First-principles data

[RPBE//r2SCAN+rVV10] otherwise clean silicon (001)-(2×1) surface, reaction F* + H* → HF(g) (recombinative desorption) at facing atoms of two dimer rows (Ge-F and Ge-H), 2.36 nm² supercell (remark: not checked against measurements; a state with two lone dangling bonds may have a lower, spin-polarized form): ΔE_rxn (separated products) = 0.72 eV, reaction energy ΔE before by-product desorption, products adsorbed = 0.62 eV, energy of desorption of the gaseous product = 0.10 eV
[r2SCAN molecular dynamics] H-terminated Si(110) (one H per surface Si) after addition of 2.4 HCl per nm², recoil ejection of SiHCl2 from the surface, kick along the outward normal to the group SiHCl2 as a whole, which has 1 Si-Si bond to the surface and whose Si lies 1.19 Å below the highest atom, 1.25 nm² cell at 0 K, one trajectory after a recoil of 6.352 eV, the departing fragment being the kicked atoms with any ligands that hung on them, less any that have broken away: magnetic moment within the departing fragment's atomic spheres at 16.19 fs = 0.00 Bohr magnetons, magnetic moment within the departing fragment's atomic spheres at 31.59 fs = 0.00 Bohr magnetons, magnetic moment within the departing fragment's atomic spheres at 49.19 fs = 0.00 Bohr magnetons, magnetic moment within the departing fragment's atomic spheres at 68.99 fs = 0.00 Bohr magnetons, magnetic moment within the departing fragment's atomic spheres at 93.19 fs = 0.00 Bohr magnetons, magnetic moment within the departing fragment's atomic spheres at 117.39 fs = 0.00 Bohr magnetons
[LC-ωPBE-D3(BJ)/SMD//B3LYP-D4] aqueous cleavage of the Ga-O bond of Ga(OH)2(H2O)-OSn(OH)3 (a cluster model of an oxide of In, Ga, Zn or Sn, such as IGZO or ITO) by HF2⁻, 3 added explicit waters, c(etchant) = 1 mol/L, via initial addition of the new group to the metal (remark: this method missed its lab check; the change with temperature is unreliable; the metal has fewer neighbors than in many solids, so may react far more easily than its film; the metal may hold too few waters; ωB97M-V's barriers on metals are below measured ones; forms with a further bridge, which can be much lower, were left out): log10 of the pseudo-first-order Eyring rate constant per bond in s⁻¹ at 80 °C and 1 mol/L etchant = 7.7
[DFT (LDA)] (001)-oriented CaTiO3/CaZrO3 perovskite superlattice, layer thicknesses of 1 and 1 cation planes, no external stress, P21 phase, pseudocubic a ≤ b (remark: not checked against measurements): site-averaged Ti polar displacement δa = 0.067 Å, average Ti polar off-centering along b = 0.000 Å, average c-axis polar displacement of titanium atoms = 0.000 Å
[HSE06 at r2SCAN's lattice] A-type La2O3, defect pair of a substitutional aluminum impurity at the lanthanum site and a substitutional aluminum impurity at the lanthanum site, charge 0, Ci but nearly C2h symmetry, local vibrational mode: the 2nd highest of 7 (remark: its lab check passed, but had no case like this): harmonic frequency ω = 730 1/cm
[transition-state theory on RPBE//r2SCAN+rVV10] α-cristobalite SiO2(101) surface with 4.9 single silanol groups/nm², reaction Zn-O-H* + ZnEt2 → Zn-O-ZnEt* + C2H6 (next cycle's ligand exchange; following O-H* + ZnMe2 → O-ZnMe* + CH4 and then O-ZnMe* + H2O → O-Zn(OH)* + CH4; the grafted Zn is bonded to one O and one OH of the surface), cell area 1.63 nm² (remark: r2SCAN+rVV10 missed its lab check on barriers; a barrierless path may exist; the reference surface relaxed to a lower form): log10 of the barrier-crossing rate in s⁻¹ per vacant site from the gas phase at 100 °C and 1 Torr = -17.5, log10 of the barrier-crossing rate in s⁻¹ per vacant site from the gas phase at 200 °C and 1 Torr = -13.6, log10 of the barrier-crossing rate in s⁻¹ per vacant site from the gas phase at 300 °C and 1 Torr = -11.1, log10 of the barrier-crossing rate in s⁻¹ per vacant site from the gas phase at 400 °C and 1 Torr = -9.3
[r2SCAN+rVV10] hydroxylated m-HfO2(-111) (2.3 terminal OH nm⁻², 2.3 bridging OH nm⁻²), reaction O-H* + SiH(NMe2)3 → O-SiH(NMe2)2* + HNMe2 (first ligand exchange), cell area 1.31 nm² (remark: other bonds change too): post-reaction HOMO level of the slab relative to E_vac (any gaseous by-product removed) = -4.98 eV, E_LUMO − E_vac of the slab after reaction, with any gaseous byproduct removed = -1.73 eV, Δμ⊥ per cell after the step vs. the surface before it (positive outward, any gas product removed) = 0.32 e Å
[DFT-HSE06] ordered Hf0.5Zr0.5O2 (space group #7), defect pair of a substitutional aluminum impurity at the hafnium site and a substitutional titanium impurity at the hafnium site, polar orthorhombic phase, Hf and Zr in alternate (001) planes, charge 0, spin 1/2, about C1 symmetry, nucleus: Zr with 7 O at 2.01 to 2.28 Å, 2.25 Å from the atom with the most spin (remark: a lower, rearranged state exists; the isotropic part lacks core polarization): Zr-91 spin-dipolar hyperfine constant A_dip (A∥ = A_iso + 2A_dip) = -0.49 MHz
[binary-encounter-Bethe (BEB) theory on Hartree-Fock orbitals with an ωB97M-V threshold] gaseous TaH2Cl, name: chlorodihydridotantalum (remark: not checked against measurements): total ionization cross section at an incident electron energy of 10 eV = 0.217 Å², total ionization cross section at an incident electron energy of 12 eV = 0.578 Å², total ionization cross section at an incident electron energy of 15 eV = 1.88 Å²
[DFT-r2SCAN] amorphous indium-gallium oxide (1:5 In:Ga), Ga atom (bonded to 4 O; 3.12 Å from the defect) at an O vacancy with one H 4.1 Å away (charge +1; as H on metal; the missing O was bonded to 3 Ga; the metals nearest to the vacant site are Ga at 2.2 Å, Ga at 2.6 Å, Ga at 2.9 Å, Ga at 3.1 Å and Ga at 3.1 Å) (remark: such values missed their lab check; a learned potential made the glass): C_Q(⁷¹Ga) = -16.8 MHz, electric field gradient asymmetry parameter = 0.23
[LC-ωPBE-D3(BJ)/SMD//B3LYP-D4] aqueous oxidation of the Ge-Ge bond of Ge(OH)2-Ge on an edge of a ten-atom cage cut from germanium and capped with H, as on a (100) face (a cluster model of germanium) by H2O2, 1 M etchant, 3 extra explicit solvent waters, competing path to the lowest found, oxidation in multiple steps (remark: this method missed its lab check; ωB97M-V's barriers for Ge and SiGe are far above those from measured etch rates): overall free-energy barrier ΔG‡ (25 °C, largest climb from the reactants or any earlier minimum) = 168.6 kJ mol⁻¹
[r2SCAN ΔSCF on r2SCAN+rVV10 geometries] bare (110)-oriented tantalum surface, C atom (in C2H5Al; bonded to 2 H and Al, and to 3 Ta of the surface) of reacted AlMe3 (split into C2H5Al (on Ta), H (on Ta) and CH3 (on Ta)), at a coverage of 0.81/nm² (remark: its lab check passed, but had no case like this; other products may be lower): C 1s core-level binding energy (CLBE, Fermi-level reference, aligned to one measured peak) = 283.40 eV
[DFT-PBEsol] a-InGaZnO4 (6.9 OH/nm²), band of the bend of OH bonded to Ga (the higher in wavenumber of 2 such; one mode per cell) at the reacting site before the step O-H* + O-AlCl2* → (O)2AlCl* + HCl (earlier: AlCl3 monomer binds at O-H and loses Cl as HCl), 1.2 nm² surface cell (remark: such values missed their lab check in r2SCAN+rVV10; one small patch, and a learned potential made the glass; other bonds also changed, which the equation doesn't show): harmonic frequency ω = 860 1/cm
[ωB97X-D3(BJ)] transition state of the gas-phase ligand exchange Cu(dmap)2 + Al(CH3)2Cl → Cu(dmap)Cl + Al(dmap)(CH3)2, doublet path; dmap: 1-dimethylamino-2-propoxide: forming Al–O bond length = 1.80 Å, Mayer bond order of the forming Al-O bond = 0.70
[LAK on r2SCAN geometries] amorphous In-Zn oxide (In:Zn = 2:1), O atom (bonded to 4 In; 2.12 Å from the defect) at an O vacancy holding two H (charge +2; as one H on metal and a hydroxyl; the missing O was bonded to 3 In and 1 Zn; nearest metals In at 2.1 Å, In at 2.1 Å, In at 2.6 Å, Zn at 2.9 Å and In at 3.2 Å) (remark: such values missed their lab check; a learned potential made the glass): C_Q (e²qQ/h) of ¹⁷O = 2.67 MHz
[r2SCAN+rVV10] Ge-doped m-Hf0.75Zr0.25O2 (P21/c), 6.25 cat% Ge, zero external stress, random alloy modelled by one Hf23Zr7Ge2O64 SQS: effective coordination of O atoms = 3.3, mean interatomic distance from O to its bonded neighbors = 2.107 Å